We ran r2SCAN meta-GGA on Te-site I (ITe) (site 3 of 5) in a sheet of In2Ga4Te5Se (1 in 15) (remark: doubtful) and found that its substitution energy is 0.85 eV.
When the KIrS2(11-20) surface [R-3m] (7.4 Å film) is calculated with MACE-MPA-0 (machine-learned potential), the surface energy is 0.72 J/m2.
When the Y3ScIn4(110) surface [P4/mmm] (12.9 Å film) is calculated with r2SCAN meta-GGA, the work function is 3.72 eV.
We ran SevenNet-l3i5 (machine-learned potential) on neutral interstitial Br (Br(i)) in cesium diiodobromide (CsI2Br) [Pnma] (32-atom cell, from the pure elements) (remark: doubtful: the cell, or its vacuum, may be too small for this result) and found that its defect formation energy is 0.19 eV.